Computed values

- Hg2Cd3SeS4 in I-4m2: r2SCAN+rVV10 shifted to the HSE06 gap calculated onset energy in excess of the band gap E_g 0.03 eV, photon energy hν at the 10 per micron onset of direct absorption 2.27 eV, direct optical absorption coefficient α at λ = 589 nm 8.9 per μm, theoretical maximum power conversion efficiency of a 0.5 μm thick solar cell from direct absorption 30.5 %
- Rb3Ba2US6 in C2/m: r2SCAN+rVV10 formation enthalpy -1.91 eV/atom
- PuFe2AsN in Cmcm: r²SCAN formation enthalpy -0.71 eV/atom
- Ta5Nb6W in Immm: r²SCAN calculated fundamental gap including spin–orbit effects 0.00 eV
- SrWMnP2 in I-4m2: r²SCAN DOS at the Fermi level (SOC included) 0.55 per eV per atom
- Sc5ZrP6 in C2/m: r²SCAN Im ε_inter at ħω = 0.5 eV 1.5, Im ε_inter at ħω = 0.75 eV 3.9, Im ε_inter at ħω = 1 eV 7.7, Im ε_inter at ħω = 1.25 eV 9.7, Im ε_inter at ħω = 1.5 eV 9.8, Im ε_inter at ħω = 2 eV 13
- Cu8Ag in Immm: r²SCAN shortest Cu–Cu distance 2.51 Å, shortest Ag–Ag distance 2.61 Å
- LiPtGa2 in Fm-3m: r²SCAN formation enthalpy -0.65 eV/atom